First-principles data

Formula; measured; Method; Remark; Result
Pnma Pd3B(001) on P43212 Cu2S(100); -; r2SCAN+rVV10 with HSE06 band edges; this method failed a lab check: a barrier's change between two metals on one substrate; "electron barrier 0.478 eV; hole barrier 0.839 eV"
cubic YB6(111) deposited on rhombohedral Al4C3(0001); -; r2SCAN+rVV10 with HSE06 band edges; this method failed a lab check: a barrier's change between two metals on one substrate; "electron barrier 0.675 eV; hole barrier 1.47 eV"
orthorhombic CaAg(001) deposited on tetragonal SnO(001); -; r2SCAN+rVV10 with HSE06 band edges; this method failed a lab check: a barrier's change between two metals on one substrate; "electron barrier -0.223 eV; hole barrier 0.465 eV"
Sn(100)/1L-SnS junction; -; r2SCAN+rVV10 with HSE06 band edges; this method failed a lab check: a barrier's change between two contacts, against spectra; "electron barrier 0.862 eV; hole barrier 1.28 eV"
Co(0001) in contact with BaSO4(001); -; r2SCAN+rVV10 with HSE06 band edges; -; electron barrier 4.00 eV
cubic ScSb(100) deposited on monoclinic Bi2Se3O10(11-1); -; r2SCAN+rVV10 with HSE06 band edges; this method failed a lab check: a barrier's change between two metals on one substrate; "electron barrier 0.965 eV; hole barrier 3.73 eV"
δ-Ni2Si(001) deposited on wurtzite-derived Mg2PN3(100); -; r2SCAN+rVV10 with HSE06 band edges; this method failed a lab check: a barrier's change between two metals on one substrate; "electron barrier 3.12 eV; hole barrier 2.03 eV"
tetragonal TiAlN2(001) [rock salt (100)] deposited on β-PbF2(111); -; r2SCAN+rVV10 with HSE06 band edges; this method failed a lab check: a barrier's change between two metals on one substrate; "electron barrier 1.27 eV; hole barrier 4.16 eV"
IrSi on top of SiGe(110); -; r2SCAN with HSE06 band edges; -; "electron barrier 0.784 eV; hole barrier 0.250 eV"
Rh(001) on Ca-ended CaSnO3(010) (orthorhombic perovskite structure); -; r2SCAN+rVV10 with HSE06 band edges; -; electron barrier 0.799 eV
hexagonal Ti(0001) deposited on cubic Si(111); Ti on Si: Schottky barrier for electrons 0.5 eV (n-type Si), Schottky barrier for holes 0.61 eV (p+ Si contact); r2SCAN+rVV10 with HSE06 band edges; this method failed a lab check: a barrier's change between two metals on one substrate; "electron barrier 0.331 eV; hole barrier 0.784 eV"
Fm-3m Au(100) on C2/c Ba2ZnO3(001), fit 2; -; r2SCAN+rVV10 with HSE06 band edges; this method failed a lab check: a barrier's change between two metals on one substrate; "electron barrier 2.31 eV; hole barrier 2.16 eV"